First-principles data

r²SCAN gives an O-on-N substitution in β-Si3N4 (at the N site with 3 Si neighbors (average distance 1.73 Å), spin moment 0 μB in the +1 charge state and 1 μB in the 0 charge state) (remark: one charge is never the lowest (negative U); one vibration describes it poorly; such barriers missed their lab check, and real ones can be far lower) a classical hole-capture energy barrier from the crossing of the configuration-coordinate curves, initial charge 0 of 0.22 eV.
HSE06 on r²SCAN geometries gives an O atom (bonded to 3 In; 2.75 Å from the defect) at interstitial H (charge -1; as H on metal; nearest metals In at 1.8 Å, In at 2.7 Å, In at 2.7 Å, In at 3.1 Å and In at 3.1 Å) in a-InGaZnO (In:Ga:Zn = 10:1:1) (remark: such values missed their lab check; a learned potential made the glass; usually not the lowest form at this charge) a ¹⁷O C_Q of 4.19 MHz.
r²SCAN predicts that a pair of substitutional magnesium (replacing copper) and interstitial nitrogen atoms in Cu in Fm-3m (2.00 Å pair in a 108-site cell, 4 host atoms common to both first shells, N–Cu coordination number 5) has a change in relaxation volume upon pair formation of 0.0 Å³, a greatest distance moved by a host atom of 0.18 Å, a QTAIM atomic charge q(Mg) of 1.55 e, a shortest Mg-Cu interatomic distance of 2.52 Å, an offset Δr(Mg) from the lattice site of 0.13 Å and a QTAIM atomic charge q(N) of -1.35 e.
r²SCAN predicts that a single N-for-O substitution in an amorphous oxide with cation composition In:Ga:Zn = 2:3:1 (O site originally coordinated by two Ga at 1.81 and 1.87 Å and one In at 2.25 Å) (remark: a learned potential made the glass; not checked against measurements, and a related check on crystals missed; one site in one model) has an E(-1/+1) - E_VBM of 0.47 eV.
transition-state theory on r²SCAN+rVV10 predicts that the reaction O-H* + Ru(tmm)(CO)3 → O-Ru(CO)3(tmm·H)* (Ru(tmm)(CO)3 = tricarbonyl(trimethylenemethane)ruthenium) at a full inhibitor layer of butanethiol (bound by BuSH + OH* → C4H9S* + H2O; 5.2 per nm²), less one molecule per cell, on amorphous InGaZnO4 with 6.9 OH/nm² (1.16 nm² supercell, gas pressure 10 Pa) (remark: not checked against measurements; a higher saddle may lie on the way; from a constrained structure, not a true saddle; one patch of a glass that a learned potential made; the product can fall back, so it assumes a further step that takes 1 s; the slab has a lower form; with estimated vibrations) has a lg(r_net / s⁻¹) per site, competing pathways excluded, T = 150 °C of -37.7, a lg(r_net / s⁻¹) per site, competing pathways excluded, T = 250 °C of -33.1 and a lg(r_net / s⁻¹) per site, competing pathways excluded, T = 350 °C of -30.0.
transition-state theory on r²SCAN+rVV10 gives the reaction Ru(acac)2(CO)2 → Ru(acac)(CO)2* + acac* (Ru(acac)2(CO)2 = bis(acetylacetonato)dicarbonylruthenium) on amorphous Ta2O5 with 4.7 OH per nm² (1.27 nm² cell, gas at 10 Pa) (remark: this method missed its lab check on sticking probabilities; crowded by its periodic images; from a constrained structure, not a true saddle; one patch of a glass that a learned potential made; the product can fall back, so it assumes a further step that takes 1 s; the slab has a lower form; with estimated vibrations) a lg(r_net / s⁻¹) per site, competing pathways excluded, T = 150 °C of -15.4, a lg(r_net / s⁻¹) per site, competing pathways excluded, T = 250 °C of -13.9, a lg(r_net / s⁻¹) per site, competing pathways excluded, T = 350 °C of -14.4 and a lg(r_net / s⁻¹) per site, competing pathways excluded, T = 450 °C of -14.7.
r²SCAN predicts that the Mg_Co substitutional defect at the Σ11 (113) symmetric [1-10]-tilt grain boundary in fluorite CoSi2 (1 solute atom per 0.94 nm²) (remark: not checked against measurements) has an E_seg,min (from a substitutional site in bulk CoSi2, negative if bound) of -2.34 eV.
HSE06 on r²SCAN geometries predicts that a Ga atom (bonded to 4 O; 3.51 Å from the defect) at interstitial H (charge -1; as H on metal; nearest metals Zn at 1.7 Å, Ga at 1.7 Å, Zn at 2.8 Å, Zn at 2.9 Å and Ga at 3.1 Å) in amorphous In-Ga-Zn oxide (In:Ga:Zn = 5:1:3) (remark: such values missed their lab check; a learned potential made the glass; usually not the lowest form at this charge; includes a lasting rearrangement of the glass) has a ⁷¹Ga quadrupolar coupling constant C_Q of -12.2 MHz.
LAK on r²SCAN geometries predicts that an In atom (bonded to 5 O; 3.19 Å from the defect) at an O vacancy holding one H (charge +1; as H on metal; the missing O was bonded to 1 In, 1 Ga and 1 Zn; nearest metals In at 1.8 Å, Zn at 2.5 Å, Ga at 2.6 Å, In at 3.2 Å and Zn at 3.4 Å) in amorphous In-Ga-Zn oxide (In:Ga:Zn = 1:1:4) (remark: such values missed their lab check, which had only other elements; a learned potential made the glass) has a ¹¹⁵In NQCC (C_Q) of -296 MHz.
DD-PBE0 gives a single F-for-O substitution in an amorphous oxide with cation composition In:Ga:Zn = 2:1:1 (where the host O had one 1.94 Å bond to Zn and three bonds to In of 2.12, 2.14 and 2.19 Å) (remark: a learned potential made the glass; not checked against measurements; one site in one model) a reaction energy for filling the oxygen vacancy with ½F2 (charge state 0 → +1, Fermi level at the CBM, negative if favorable) of -3.97 eV and a reaction energy for filling the oxygen vacancy with ½F2 (charge state +2 → +1, Fermi level at the CBM, negative if favorable) of -4.96 eV.
RPBE//rev-vdW-DF2 gives the dissociation of adsorbed CH3OH into adsorbed CH3 and OH on the Si-terminated NbSi2(10-12) surface (remark: not checked against measurements) a reaction energy with each species adsorbed separately of -1.70 eV.
PBEsol ΔSCF on r²SCAN+rVV10 geometries gives a Br atom (in Br3Hf; bonded to Hf, and to Si of the surface) of reacted HfBr4 (split into Br3Hf (on O and Si) and Br (on Si)) on dried amorphous SiO2, with strained, exposed Si and 1.4 free OH per nm² (coverage 0.69 per nm²) (remark: not checked against measurements; one small patch, and a learned potential made the glass; the surface is metastable, as it has a lower form; other products may be lower) a Br 3d5/2 core-electron binding energy shift (ΔCEBE) relative to Br bound to Hf in an isolated HfBr4 molecule of -0.33 eV.
r²SCAN+rVV10//rev-vdW-DF2 predicts that the reaction Al(CH3CH(CH2)CH3)(Cp)* → Al(CH3CH(CH2)CH3)* + (Cp)* on Al-terminated γ-TiAl(110) (remark: this method puts whole depositions too far uphill; the slab's lower magnetic state isn't used) has a reaction energy with each species adsorbed separately of -0.26 eV.
HSE06 predicts that a S-on-O substitution in bixbyite In2O3 in Ia-3 (spin-1/2 center with charge +1 and roughly C1 symmetry) (remark: this charge is never the stable one) has a net spin magnetization summed over all In sites of 0.01 electrons, a net spin magnetization summed over all O sites of 0.56 electrons and a net spin magnetization summed over all S sites of 0.42 electrons.
r²SCAN+rVV10 predicts that the reaction C3H9OSi* + H* → C3H10OSi at a full inhibitor layer of (dimethylamino)trimethylsilane (bound by SiMe3(NMe2) + H* → SiC3H9* + C2H7N; 2.8 per nm²) on Cu2O(100) with 5.6 bridging OH per nm² (a model of copper's native oxide) (1.43 nm² cell) (remark: this method missed its lab check on layers' densities and losses) has a reaction energy with products adsorbed of 1.89 eV, an E_rxn, separated final state of 3.06 eV and a desorption energy E_des of the gas-phase product of 1.17 eV.
ωB97M-V//ωB97X-D3(BJ) predicts that gaseous BH(iPr) (name: hydrido(isopropyl)boron) (remark: not checked against measurements; a ground state's spin is unsure) has an electron affinity E(optimized neutral) − E(optimized anion) of 0.22 eV.
scalar-relativistic PBE0 gives a free pair of neutral copper and rhenium atoms (pair energy minus the sum of the isolated-atom energies, lowest state found) (remark: not checked against measurements) a potential energy of interaction with the atoms 0.35 Å apart of 7668.0 eV, a potential energy of interaction with the atoms 0.4 Å apart of 5169.3 eV, a potential energy of interaction with the atoms 0.45 Å apart of 3612.7 eV, a potential energy of interaction with the atoms 0.5 Å apart of 2592.7 eV, a potential energy of interaction with the atoms 0.6 Å apart of 1380.1 eV and a potential energy of interaction with the atoms 0.7 Å apart of 745.3 eV.
HSE06-D3(BJ)//r²SCAN+rVV10 gives the reaction MoO2Cl2 → MoO2Cl* + Cl* at a full inhibitor layer of butanethiol (bound by BuSH + OH* → C4H9S* + H2O; 3.3 per nm²), less one molecule per cell, on amorphous HfO2 with 6.7 OH per nm² (1.19 nm² cell) (remark: not checked against measurements; in the adsorbed product the ligand only bridges to the surface; one patch of a glass that a learned potential made) a final-state energy with products adsorbed, relative to reactants at infinite separation of -1.46 eV.
r²SCAN+rVV10 gives bare NiO(100) with adsorbed AlMe2Cl (non-dissociative adsorption, θ = 0.73 nm⁻²) (remark: not checked against measurements; no Hubbard U) an adsorption energy relative to ½ [AlMe2Cl]2 of -1.87 eV.
DD-RSH-CAM predicts that a N-on-C substitution in 4H-SiC (at the 2b Wyckoff position with 4 Si nearest neighbours, average distance 1.88 Å) (remark: this method missed its lab check) has a highest thermodynamically stable charge state of 1 e and a lowest stable charge state q of 0.00 e.
PBEsol gives Mg in an interstitial position in diamond-cubic Ge in Fd-3m (lowest-energy structure on the migration pathway) (remark: the same calculation in r2SCAN missed its lab check) a triply degenerate eigenvalue of the elastic dipole tensor (q = +2, EF = Ev, > 0 for dilatation of the crystal) of 8.5 eV.
r²SCAN gives a free-standing (100) slab, 0.8 nm thick, of CuAl2 in I4/mcm (8 atomic layers, symmetric Al termination, as-cut d12 = 1.09 Å to the subsurface Al layer, T = 300 K, I ∥ [001], atomic-sphere projection) a fraction of the ballistic conductance carried by layer 1 from the top (Al) of 8.3 %, a fraction of the ballistic conductance carried by layer 2 from the top (Al) of 10.5 %, a fraction of the ballistic conductance carried by layer 3 from the top (Cu) of 23.3 % and a fraction of the ballistic conductance carried by layer 4 from the top (Al) of 8.0 %.
r²SCAN+rVV10 predicts that CO on fluorinated β-Ga2O3(010) (2.9 terminal F and 8.7 bridging F per nm²) (non-dissociative adsorption, θ = 0.73 nm⁻²) (remark: not checked against measurements; the surface is metastable, as it has a lower form) has an adsorbate binding energy Eb (more negative = stronger binding) of -0.84 eV.
harmonic transition-state theory on optB88-vdW//rev-vdW-DF2 predicts that the surface dissociation step AlH(CH3)* + * → Al(CH3)* + H* on Al/Ir-terminated IrAl(110) (remark: the same calculation in rev-vdW-DF2 missed its lab check on barriers) has a log10(k_rev/s⁻¹) at 300 °C, per site at unit coverages of 10.7.
ωB97M-V with measured sublimation enthalpies gives the reaction Ir(EtCp)(cod)(g) + 15 (CH3)2NNH2(g) → Ir(s) + 15 CH3NCH2(g) + 15 HCN(g) + 51/2 H2(g) (cod: 1,5-cyclooctadiene) (remark: this method missed its lab check) an enthalpy of reaction at 298 K of 21.63 eV.
PBEsol gives W in Im-3m (tensile axis ∥ [210], all other σij = 0) (remark: the same calculation in r2SCAN missed its lab check) an ideal tensile strength σ_ideal at the first Cauchy stress maximum of 30.2 GPa.
r²SCAN gives an O atom (bonded to 3 In and 1 Ga; 2.58 Å from the defect) at an O vacancy (charge +2; the missing O was bonded to 4 In; nearest metals In at 2.4 Å, Ga at 2.4 Å, In at 2.6 Å, In at 2.7 Å and In at 2.7 Å) in amorphous In-Ga-Zn oxide (In:Ga:Zn = 3:1:1) (remark: such values missed their lab check; a learned potential made the glass; the structure isn't a minimum in HSE06) a ¹⁷O C_Q of 1.84 MHz and a quadrupolar asymmetry of 0.81.
r²SCAN ΔSCF on r²SCAN+rVV10 geometries predicts that a C atom (in C3H7O; bonded to 3 H and C; one of 2 alike) of reacted acetone (turned into C3H7O (with H from the slab, on Si)) on OH/H-terminated Si(100)-(2×1) (one of each per dimer, all OH on the same side of the dimer row) (surface coverage 0.85 nm⁻²) (remark: other products may be lower) has a C 1s core-level binding energy (CLBE, from the surface's pre-adsorption vacuum level, aligned to one measured peak) of 289.08 eV.
ωB97M-V/SMD//B3LYP-D4 with 12 explicit outer waters gives [Bi(C6H5N3)(H2O)7]3+ (solvent: water) (dodecahedral, singlet, ligand bound by 1 ring N, protonated at ring N; ligand, in any protonation state: benzotriazole) a combined IAO charge of all outer-sphere H2O molecules of 0.58 e.
LAK on r²SCAN geometries predicts that Mo-doped ZnO (P63mc, 6.25% of Zn sites substituted, 2.6×10²¹ cm⁻³) (periodic dopants in charge state q = 0, undoped lattice parameters from r2SCAN, w/o SOC) (remark: not checked against measurements) has a mean energy of the lowest majority-spin Mo d level in the conduction band (above the valence band edge) of 2.99 eV, a bottom of the lowest majority-spin Mo d level in the conduction band (above the valence band edge) of 2.70 eV, a top of the lowest majority-spin Mo d level in the conduction band (above the valence band edge) of 3.27 eV, an occupation of the lowest majority-spin Mo d state in the CB of 69 % and a share on Mo of the lowest majority-spin Mo d level in the conduction band of 67 %.
r²SCAN+rVV10 gives Ba-substituted polar orthorhombic HfO2 with Ba on 3.12% of cation sites and 1.56% of the O sites vacant to compensate it (film orientation (111), biaxial strain +2%, one Hf31BaO63 SQS, switching path: uniform, polar ↔ spacer layer swap) an average anion displacement during polarization switching, measured against the cations of 0.505 Å and a path-averaged effective charge of an anion of -1.93 e.
PBEsol predicts that Pca2₁ HfO2 with 6.25% Si on the cation sites (single-domain (001) epitaxial film at -2% in-plane biaxial strain, single Hf30Si2O64 SQS, 1 ∥ long axis, 3 ∥ polarization defined relative to the fluorite phase) (remark: not checked against measurements) has a stiffness coefficient C11 of 368 GPa, a stiffness coefficient C22 of 361 GPa, a stiffness coefficient C33 of 401 GPa, a stiffness coefficient C23 of 146 GPa, a stiffness coefficient C13 of 126 GPa and a stiffness coefficient C12 of 148 GPa.